DFT results

According to DFT (r2SCAN), Ba$_2$GaPt$_3$ (Pmm2, No. 25) has a unscreened plasma energy of free electrons of 3.23 eV, a least unscreened plasma energy over polarisations of 2.56 eV, a lowest plasmon of 6.83 eV, a sunlight absorbed by an opaque piece of 54 %, a daylight through a 10 nm film of 35 % and a width of hyperbolic range of 0.00 eV. At the DFT (r2SCAN) level, LaRu2B2 (Fddd) shows a unscreened plasma energy of free electrons of 2.78 eV, a least unscreened plasma energy over polarisations of 2.13 eV, a lowest plasmon of 12.16 eV, a sunlight absorbed by an opaque piece of 49 %, a daylight through a 10 nm film of 22 % and a width of hyperbolic range of 0.00 eV. At the DFT (r2SCAN) level, Al$_2$NNb$_3$Ni (Fd$\bar{3}$m, No. 227) shows a unscreened plasma energy of free electrons of 1.65 eV, a lowest plasmon of 19.57 eV, a sunlight absorbed by an opaque piece of 43 %, a daylight through a 10 nm film of 24 % and a mean interband ε2 from 800 to 2500 nm of 42. According to DFT (r2SCAN), RhRuSiZn (F$\bar{4}$3m, No. 216) has a unscreened plasma energy of free electrons of 6.33 eV, a lowest plasmon of 20.16 eV, a sunlight absorbed by an opaque piece of 44 %, a daylight through a 10 nm film of 30 % and a mean interband ε2 from 800 to 2500 nm of 12. According to DFT (r2SCAN), Rh2ZnSn2 (P4/mbm) has a unscreened plasma energy of free electrons of 3.90 eV, a least unscreened plasma energy over polarisations of 3.48 eV, a lowest plasmon of 15.31 eV, a plasmonic quality −ε1/ε2 at 633 nm of 0.02, a sunlight absorbed by an opaque piece of 47 % and a daylight through a 10 nm film of 30 %. According to DFT (r2SCAN), AlPt$_2$RhZn$_2$Zr$_3$ (Amm2, No. 38) has a unscreened plasma energy of free electrons of 3.58 eV, a least unscreened plasma energy over polarisations of 2.84 eV, a lowest plasmon of 15.26 eV, a sunlight absorbed by an opaque piece of 44 %, a daylight through a 10 nm film of 19 % and a width of hyperbolic range of 0.00 eV. According to DFT (r2SCAN), Ge$_3$Y$_5$ (P6$_3$/mcm, No. 193) has a unscreened plasma energy of free electrons of 1.69 eV, a lowest plasmon of 14.56 eV, a sunlight absorbed by an opaque piece of 53 %, a daylight through a 10 nm film of 28 %, a width of hyperbolic range of 0.00 eV and a mean interband ε2 from 800 to 2500 nm of 16. According to DFT (r2SCAN), CaGa$_9$Y$_2$ (P4/mmm, No. 123) has a unscreened plasma energy of free electrons of 6.72 eV, a lowest plasmon of 13.90 eV, a plasmonic quality −ε1/ε2 at 633 nm of 0.71, a sunlight absorbed by an opaque piece of 25 %, a daylight through a 10 nm film of 13 % and a width of hyperbolic range of 0.00 eV.